DFT results

| compound | space group | case | functional | remark | result |
|---|---|---|---|---|---|
| monoclinic HfO2 | - | barium–sulfur complex (BaHf–SO), charge +1, spin 1/2, on the O site with 3 Hf at a mean 2.08 Å, about C1 symmetry, nucleus: Hf with 6 O at 2.02 to 2.22 Å and 1 S at 2.48 Å, 2.48 Å from the atom with the most spin | DD-PBE0 on HSE06 geometries | this charge is never the stable one | site spin magnetisation (Voronoi-cell integration) 0.003 electrons |
| 3C-SiC | F-43m, no. 216 | aluminum–aluminum complex (AlSi–AlSi), 3C polytype, charge -1, spin 1/2, about C2v symmetry, nucleus: Si with 4 C at 1.87 to 1.90 Å, 4.78 Å from the atom with the most spin, mean of 2 alike | HSE06 | - | site spin magnetisation (Voronoi-cell integration) 0.008 electrons; p-projected spin magnetization within the atom's PAW sphere 0.004 electrons; Nd↑ − Nd↓ in the atom's PAW sphere 0.004 electrons |